Calculated properties

orthorhombic BaAg5Al7 (space group Imm2)
functional: r²SCAN
remark: metallic, and in good metals electrons carry most of the heat
bulk over shear modulus: 1.64
longitudinal sound speed: 4.91 km/s
transverse sound speed: 2.85 km/s
mean sound speed: 3.16 km/s
Debye temperature: 354 K
minimum lattice thermal conductivity: 0.84 W/(m K)

triclinic Y6AgGe2S14 (space group P1)
functional: r²SCAN
energy above hull: 24 meV/atom
cohesive energy: 5.00 eV/atom
density: 4.20 g/cm³
experiment: Ag0.5Y3GeS7 (alloy, hexagonal, P63): density 4.24 g/cm³ (calculated from X-ray cell, X-ray diffraction)

orthorhombic MgNiSn (space group Pnma), 119Sn Mössbauer spectrum
functional: r²SCAN
isomer shift against CaSnO3 or SnO2 (Sn): 1.75 mm/s
quadrupole splitting (Sn): -1.45 mm/s
field gradient Vzz (Sn): 16.4 ×10²¹ V/m²
field gradient's asymmetry (Sn): 0.66

monoclinic KZrPS5 (space group C2/m)
functional: r²SCAN+rVV10
mean electron effective mass: 1.60 electron masses